Calculated properties

a-SiO₂ with 4.1 surface OH sites per nm², band of the bend of OH bonded to Si (mixed with the motion of the slab's own bonds; the 2nd highest in wavenumber of 3 such; one mode per cell) at the reacting site after the step O-H* + O-MoCl4* → (O)2MoCl3* + HCl (earlier: MoCl5 binds at O-H and loses Cl as HCl), 1.5 nm² cell | r2SCAN+rVV10 (remark: one small patch, and a learned potential made the glass; the product may have lower forms) | relative contribution of the named vibration to the band: 72 %